DFT results

Formula  Space group  Method  Remark  Result
tetragonal Ca5MgAg4  P4/mmm, no. 123  DFT-r2SCAN  -  unscreened plasma energy of free electrons 5.54 eV; least unscreened plasma energy over polarisations 5.00 eV; lowest plasmon 7.20 eV; plasmonic quality −ε1/ε2 at 633 nm 1.1; sunlight absorbed by an opaque piece 28 %; daylight through a 10 nm film 50 %
monoclinic AuAlSe2  C2, no. 5  r2SCAN+rVV10  -  formation energy -0.57 eV per atom
tetragonal Ba2Rh2SnSi  P4mm, no. 99  r2SCAN+rVV10  -  nearest neighbours (Rh–Si) 2.36 Å; nearest neighbours (Rh–Sn) 2.62 Å; nearest neighbours (Ba–Sn) 3.42 Å; nearest neighbours (Ba–Si) 3.43 Å
orthorhombic KCuZrTeSe2  Cmcm, no. 63  r2SCAN+rVV10  -  states at Fermi level with spin-orbit coupling 0.04 per eV per atom
rhombohedral ScZrPt2Sn2  R3m, no. 160  DFT-r2SCAN  -  states at the Fermi level per eV per atom of its element (Sc 3d) 0.87; states at the Fermi level per eV per atom of its element (Zr 4d) 0.83; states at the Fermi level per eV per atom of its element (Pt 5d) 0.16; states at the Fermi level per eV per atom of its element (Sn 5s) 0.012; states at the Fermi level per eV per atom of its element (Sn 5p) 0.46
monoclinic K2MnZr2S6  C2/m, no. 12  r2SCAN+rVV10  -  electron density of states mass 2.2 m_e; effective density of conduction states at 300 K 8e+19 per cm³; distance to the next conduction band of its spin 0.00 eV; hole mass 5.7 m_e; hole density of states mass 7.5 m_e; effective density of valence states at 300 K 5.1e+20 per cm³
Sr8GaSn2  C2/m  DFT-r2SCAN  -  states at the Fermi level 0.38 per eV per atom
monoclinic CdTa(BF4)F6  P2_1/c, no. 14  DFT-r2SCAN  -  mean Bader charge (Cd) 1.64 e; mean Bader charge (Ta) 3.30 e; mean Bader charge (B) 2.53 e; mean Bader charge (F) -0.75 e
monoclinic Sc4Co2Sn5  P2/m, no. 10  DFT-r2SCAN  -  nearest neighbours (Co–Sn) 2.65 Å; nearest neighbours (Sc–Co) 2.67 Å; nearest neighbours (Sc–Sn) 3.01 Å
ZrNiAl-type LaPtSn  -  DFT-r2SCAN  metallic, and in good metals electrons carry most of the heat  electronic thermal conductivity by Wiedemann Franz at 300 K 13 W/(m K); bulk over shear modulus 2.15; longitudinal sound speed 3.95 km/s; transverse sound speed 2.12 km/s; mean sound speed 2.36 km/s; Debye temperature 244 K; minimum lattice thermal conductivity 0.55 W/(m K)
triclinic Ba2AlS4  P-1, no. 2  r2SCAN+rVV10  -  electrons per atom (filled shells, Ba 5p) 6.0; band centre from the valence band top (filled shells, Ba 5p) -12.07 eV; electrons per atom (filled shells, Al 3p) 1.7; electrons per atom (filled shells, S 3p) 5.0; band centre from the valence band top (filled shells, S 3p) -2.00 eV
tetragonal La2Ag3Zn4Ga  P-4m2, no. 115  DFT-r2SCAN  -  width of hyperbolic range 0.00 eV; mean interband ε2 from 800 to 2500 nm 46
orthorhombic Y2Ge5  Pmmn, no. 59  DFT-r2SCAN  -  interband ε2 (0.5 eV) 83; interband ε2 (0.75 eV) 38; interband ε2 (1 eV) 32; interband ε2 (1.25 eV) 30; interband ε2 (1.5 eV) 24; interband ε2 (2 eV) 17
orthorhombic YPdZn2  Cmcm, no. 63  DFT-r2SCAN  -  permittivity at 633 nm (ε1) -9.0; permittivity at 633 nm (ε2) 14
Sr6PN2Cl3  C2/m  DFT-HSE06  -  calculated least direct gap 2.58 eV; calculated band gap with spin-orbit coupling 2.58 eV
monoclinic Sr2Mn2SnO8  C2/m, no. 12  r2SCAN+U  -  electrons per atom (filled shells, O 2p) 5.0; band centre from the valence band top (filled shells, O 2p) -2.31 eV